Calculations on the gas-phase ligand exchange Mo((CH3)3CN)2Cl2 + BH3 → MoH((CH3)3CN)2Cl + BH2Cl with ωB97X-D3(BJ) yield a length of the new molybdenum–hydrogen bond in the first reaction product of 1.70 Å, a Mayer bond order (MBO) of the newly formed Mo–H bond in the first product of 0.88 and a Hirshfeld atomic charge of molybdenum in product 1 of 0.64 e. With ωB97X-D3(BJ), we obtain for the transition state of the gas-phase silylation MoH2Cp2 + SiHCl3 → MoH(SiCl3)Cp2 + H2 (singlet pathway) a length of the Mo-H bond being cleaved of 2.43 Å, an order of the breaking molybdenum-hydrogen bond from Mayer analysis of 0.12, a length of the H-Si bond being cleaved of 2.74 Å, an order of the breaking hydrogen-silicon bond from Mayer analysis of 0.00, a Mo-Si distance (forming bond) of 2.44 Å and a Mayer bond order of the forming Mo-Si bond of 0.94. With ωB97X-D3(BJ), we obtain for the reactant complex of the gas-phase abstraction MoHCp(CO)3 + Cl → MoCp(CO)3 + HCl (doublet) a r(Mo–H) of the scissile bond of 1.70 Å, a Mayer bond order of the Mo–H bond broken in the reaction of 0.73, a chlorine–hydrogen distance for the bond that the reaction forms of 2.89 Å and a Cl-H Mayer bond order (bond formed by the reaction) of 0.00.